formula  space group  system  theory  DOS within ~0.2 eV of EF [states/eV per atom]
ordered SrHf0.5Ti0.5Se3  P4mm, No. 99  at 0.5 GPa  SCAN  0.143